DFT results

## orthorhombic niobium nickel boride NbNiB (space group Cmcm), at the r2SCAN equilibrium geometry, lattice constants ordered c < a < b
LAK + Boltzmann transport with a constant mean free path results
remark: not checked against measurements
transverse orbital magnetoresistance Δρ/ρ (averaged over three axes, with field times mean free path at 100 T nm): 1.4 %
transverse orbital magnetoresistance Δρ/ρ (averaged over three axes, with field times mean free path at 1000 T nm): 47 %
longitudinal orbital magnetoresistance Δρ/ρ (averaged over three axes, with field times mean free path at 100 T nm): 0.54 %
longitudinal orbital magnetoresistance Δρ/ρ (averaged over three axes, with field times mean free path at 1000 T nm): 11 %

## NF3 adsorbed on a free monolayer of MoS2, coverage 0.72 per nm², intact
ωB97M-V//r2SCAN+rVV10 results
remark: not checked against measurements
adsorption energy (negative if bound): -0.19 eV

## short-circuited TiN(111)/Hf0.5Zr0.5O2(001)/TiN(111) capacitor with a polar Pca2_1 film and Ti-terminated electrodes, 8 cation planes thick, ordered alloy, rock-salt TiN strained to fit the film, abrupt single-domain model, polarization counted from cubic fluorite, with Ti in place of all the outermost cations at its top interface, polarized toward the top interface
r2SCAN+rVV10 results
remark: not checked against measurements; the film became distorted at an interface
out-of-plane polarization in the film's middle as a share of the bulk's: 95 %

## amorphous InGaZnO_x (In/Ga/Zn molar ratio 4/2/3), In atom (with a share of the trapped electrons; neighbours O at 2.08, 2.20, 2.34 and 2.37 Å; nearest metal In at 2.94 Å; 1.63 Å from the defect) at an O vacancy (charge 0; the missing O was bonded to 3 In; nearest metals In at 1.6 Å, In at 2.0 Å, In at 2.2 Å, Ga at 3.0 Å and Zn at 3.2 Å)
r2SCAN ΔSCF results
remark: not checked against measurements; a learned potential made the glass
core-level In 3d binding-energy shift (relative to its element's mean in the defect-free film): -0.40 eV

## the reaction SiH2Cl* → SiH2* + Cl* on Si-terminated Mo5Si3(110)
RPBE//rev-vdW-DF2 results
remark: not checked against measurements
reaction energy (each species adsorbed separately): 0.03 eV

## gaseous acetic acid (AcOH), O atom (bonded to C), isolated gas-phase molecule
r2SCAN on r2SCAN+rVV10 geometries results
Bader charge of O (ground state): -1.20 e
Bader charge of O (with the core hole, counting its charge): -0.66 e

## reaction Mo((CH3)3CN)* + O* → Mo(CH3C(CH2)(CH3)N)* + OH* on Mo(321)
rev-vdW-DF2 results
remark: this method puts whole depositions too far uphill
reaction energy (each species adsorbed separately): 0.31 eV

## an isolated pair of neutral W and Pt atoms, lowest electronic state found, relative to the separate atoms
scalar-relativistic LDA results
remark: not checked against measurements; lacks spin-orbit coupling, which matters here
interaction energy (1.1 Å apart): 176.8 eV
interaction energy (1.2 Å apart): 106.6 eV
interaction energy (1.3 Å apart): 63.40 eV
interaction energy (1.4 Å apart): 36.44 eV
interaction energy (1.5 Å apart): 19.52 eV
interaction energy (1.6 Å apart): 8.986 eV